{"compound": "brownmillerite dicalcium aluminate", "system": "ion: Pb2+", "method": "r2SCAN with spin-orbit coupling, ΔSCF scaled to measurement", "energy of Pb²⁺'s A band in absorption [eV]": 4.58, "energy of Pb²⁺'s emission [eV]": 3.25}